[r2SCAN meta-GGA] MgZn2O3 in I-4m2, no. 119, -1% equibiaxial strain in (001): strain perpendicular to the (001) plane = 1.525 %